First-principles data

r²SCAN on r²SCAN+rVV10 geometries predicts that a free-standing (001) slab of antipolar orthorhombic (Pbca) ZrO2 with 6 cation layers (both surfaces with 2 × (2 F in place of one O) per 53 Å² cell each, indexed to a 10.1 Å × 5.3 Å × 5.1 Å cell) (remark: not checked against measurements) has an E_surf (mean of both faces, relative to the crystal and free HF and H2O at 0 K) of -0.08 J/m², an excess energy over the bulk monoclinic (P21/c) polymorph and free HF and H2O molecules at 0 K of 18.6 meV per cation, a relative energy of the parent bulk polymorph, referenced to bulk monoclinic P21/c of 39.8 meV per cation and an absolute electrostatic potential energy difference between the vacuum regions on either side of the slab of 0.00 eV.

DD-PBE0 on HSE06 geometries predicts that a nearest-neighbor Zr_Al–S_N pair in wurtzite AlN (charge -1, spin 1/2, about C1 symmetry, nucleus: Al with 4 N at 1.86 to 1.96 Å, 2.68 Å from the atom with the most spin) (remark: the ground state is unsure; the isotropic part lacks core polarization) has an isotropic hyperfine parameter a for ²⁷Al of -5.93 MHz and a b(²⁷Al) = (A∥ − A_iso)/2 of 2.58 MHz.

r²SCAN with a full core hole predicts that an O atom (neighbours Ga at 1.86 Å (which has 4 O), Ga at 1.91 Å (4 O), Ga at 2.03 Å (4 O); 1.69 Å from the defect) at an O vacancy (charge +2; the missing O was bonded to 3 Ga; nearest metals Ga at 2.2 Å, Ga at 2.3 Å, Ga at 2.3 Å, Ga at 3.4 Å and In at 3.4 Å) in amorphous oxide of In and Ga in the atomic ratio 1:5 (1 eV broadening, energies calibrated against the measured ZnO peak) (remark: not checked against measurements; a learned potential made the glass) has an O K-edge absorption cross section at the 1st of 2 peaks of 1.41 Mb and an O K-edge XAS intensity at the top of peak 2 of 2 (as a cross section) of 0.45 Mb.

rev-vdW-DF2//r²SCAN+rVV10 predicts that the reaction Cu* + 2 Cl* + 2 Hacnac(g) → Cu vacancy + Cu(acnac)2(g) + 2 HCl(g) (acnac = 4-iminopent-2-en-2-olate) at a top Cu atom (originally bonded to 4 Cl) on CuCl2(001) (1.67 nm² surface cell) (remark: r2SCAN+rVV10 missed its lab check on which materials etch; a lower magnetic state may exist; its electronic state is in doubt) has an energy of the overall reaction per atom removed of 2.57 eV.